compound, case, theory, mean r(Ho–C) [angstrom], shortest intermolecular C···H distance [angstrom], shortest intermolecular H···H distance [angstrom], shortest intermolecular C···C distance [angstrom]
solid Ho(C5H4SiMe3)3 (C5H4SiMe3 has SMILES C[Si](C)(C)c1cc[cH-]c1), "molecular crystal, space group Pbca, Z = 8", rev-vdW-DF2, 2.676, 2.69, 2.18, 3.47